PW91 gives the fluorite-type CoSi2(111) surface (12.3 Å thick film) a calculated bandgap energy of 0.0 eV.